compound & space group & case & functional & result \\
\hline
MgBaS2 (100) & Pnma & 7.1 Å thick film & HSE06 & CBM depth below vacuum 3.1 eV \\
Zr3Ta4C7 & P-1 & neutral Zr vacancy (site 2 of 2), 42-atom cell & r2SCAN & N(E) within ~0.4 eV of EF 0.258 states/eV per atom \\